DFT results

| Compound | Case | Theory | Adiabatic electron affinity Eea [eV] |
|---|---|---|---|
| gaseous Si(iPr)Cl3 | name: trichloro(isopropyl)silane | B2GP-PLYP-D3(BJ)//ωB97X-D3(BJ) | 0.23 |